crystal  symmetry  theory  mean electron mass [m_e]
K$_3$As$_5$O$_9$  P31m  PBE  0.67